Computed values

[DFT (r2SCAN)] Ta₃W₄Mo₂ (space group P3̄m1): density of states at the Fermi level with spin-orbit coupling = 0.39 per eV per atom
[DFT (r2SCAN)] Ti2IrAu2 (space group Cmmm): density of states at the Fermi level with spin-orbit coupling = 0.72 per eV per atom
[r²SCAN+rVV10] CsCoAmSe₃ (space group Cmcm): density of states at the Fermi level with spin-orbit coupling = 0.52 per eV per atom
[DFT (r2SCAN)] Na₃Hg₂ (space group P4₂/mnm): density of states at the Fermi level with spin-orbit coupling = 0.34 per eV per atom
[DFT (r2SCAN)] Pt₂ZnGa₄ (space group R3̄m): density of states at the Fermi level with spin-orbit coupling = 0.42 per eV per atom
[r²SCAN+rVV10] BaAl2Sb2 (space group R-3m): density of states at the Fermi level with spin-orbit coupling = 0.03 per eV per atom
[DFT (r2SCAN)] Pd₈BiP₂ (space group C2/m): density of states at the Fermi level with spin-orbit coupling = 0.38 per eV per atom
[DFT (r2SCAN)] Pd₃GaSn (space group P2₁/m): density of states at the Fermi level with spin-orbit coupling = 0.29 per eV per atom
[r²SCAN+rVV10] Sr₈PdBi₅ (space group I4̄): density of states at the Fermi level with spin-orbit coupling = 0.45 per eV per atom
[DFT (r2SCAN)] Y₂Au₃Ga₂ (space group C2/m): density of states at the Fermi level with spin-orbit coupling = 0.45 per eV per atom
[DFT (r2SCAN)] TiTaB (space group Cmcm): density of states at the Fermi level with spin-orbit coupling = 0.91 per eV per atom, E_coh (SOC) = 6.66 eV per atom
[DFT (r2SCAN)] Sc6PdTe2 (space group P-62m): density of states at the Fermi level with spin-orbit coupling = 1.02 per eV per atom
[DFT (r2SCAN)] Ir₃Ga (space group I4/mmm): density of states at the Fermi level with spin-orbit coupling = 0.54 per eV per atom
[DFT (r2SCAN)] KIr₂As₂ (space group I4/mmm): density of states at the Fermi level with spin-orbit coupling = 0.26 per eV per atom
[DFT (r2SCAN)] Sc₄AgAu₅ (space group P4/mmm): density of states at the Fermi level with spin-orbit coupling = 0.53 per eV per atom
[DFT (r2SCAN)] Sr₂Au₉Al₃ (space group C2/c): density of states at the Fermi level with spin-orbit coupling = 0.33 per eV per atom